compound  symmetry  theory  bulk modulus K [GPa]
CaB₂SiS₆  P1, triclinic  MACE-MPA-0 (machine-learned potential)  37
MgCuIn  F4̄3m, cubic  DFT-PBEsol  65
Ag4SnSb  P4mm  DFT-r2SCAN  78
BaIrNiZn  R3m, rhombohedral  DFT-PBEsol  79
KSrMgIn  F4̄3m, cubic  DFT-PBEsol  19
Ti2Mo2Ru  I4/mmm  PET-OMat-S (machine-learned potential)  202
BiSc₂AlN₄  Pmmm, orthorhombic  DFT-HSE06  194
NbVAl  Imma, orthorhombic  PET-OMat-S (machine-learned potential)  154
TiNiCuAl  F4̄3m, cubic  DFT-PBEsol  165
Ta₂WAl₉  Fmmm, orthorhombic  MACE-MPA-0 (machine-learned potential)  161
Bi₂Se₂ICl  Cm, monoclinic  rVV10  22
RbScGeBr₆  P312, trigonal  DFT-PBEsol  13